Calculated properties

Crystal, Method, Remark, Result
Pt (001)–fluorite-structured ThO2 (111) interface, r2SCAN+rVV10, this method failed a lab check: a work of adhesion's change between two substrates, interface separation energy 1.49 J/m2; Wad (capped at 2γ_metal) 1.49 J/m2; wetting angle 114 °
Pa-3 PdAs2(100) on Im-3m Cr(100), r2SCAN+rVV10, -, work of separation per unit area 2.61 J/m2; shortest interatomic distance across the interface 2.39 Å; work function of PdAs2 minus that of Cr 1.40 eV
cubic RbAu (100) with an orthorhombic Sb2S3 (100) overlayer, r2SCAN+rVV10, -, work of separation per unit area 0.69 J/m2; shortest interatomic distance across the interface 2.75 Å
hexagonal MoS2 (0001) with an anti-ThCr2Si2-type Gd2BiO2 (001) overlayer, r2SCAN+rVV10, this method failed a lab check: work of separation, work of separation per unit area 1.84 J/m2